crystal	space group	method	optical dielectric constant (real part, 633 nm)	imaginary part of the relative permittivity at 633 nm
SrAu8Al4	I4/mmm	r2SCAN	-14	15